Simulation summary

compound & space group & system & method & remark & result \\
\hline
TaC & Fm$\bar{3}$m & Bi dissolved, element-rich limits at μ$_{i}$ = μ$_{i}$(pure element) or where a vacancy formation energy reaches zero, other compounds neglected & r2SCAN & this method missed its lab check; this route is in doubt & equilibrium E$_{a}$ for Ta-vacancy-assisted diffusion from the ground-state site, Ta-rich 7.42 eV; activation energy for Ta-vacancy-mediated diffusion at equilibrium under C-rich conditions, referenced to the most stable site 6.79 eV \\
Ta$_{2}$N & P$\bar{3}$1m & Zn dissolved, element-rich limits at μ$_{i}$ = μ$_{i}$(pure element) or where a vacancy formation energy reaches zero, other compounds neglected & r2SCAN & this method missed its lab check & equilibrium E$_{a}$ for Ta-vacancy-assisted diffusion from the ground-state site, Ta-rich 5.93 eV; activation energy for Ta-vacancy-mediated diffusion at equilibrium under N-rich conditions, referenced to the most stable site 4.39 eV \\